Simulation summary

At the LDA level, an SnS-type monolayer of SnSiTe2 (Si and Te above, Sn and Te below) (uniform polarization reversal at fixed lattice) (remark: not checked against measurements) shows an energy barrier for polarization reversal of 33.17 meV per 4-atom cell.
At the LDA level, Janus monolayer SiGeTe<sub>2</sub> of SnS type with Si–Te in the top sublayer and Ge–Te in the bottom sublayer (homogeneous switching at fixed cell) (remark: not checked against measurements) shows an energy barrier for polarization reversal of 12.12 meV per 4-atom cell.
At the LDA level, a SnS-type SnGeSSe monolayer in which Ge and S sit on the upper side and Sn and Se on the lower side (homogeneous switching at fixed cell) (remark: not checked against measurements) shows an energy barrier for polarization reversal of 128.58 meV per 4-atom cell.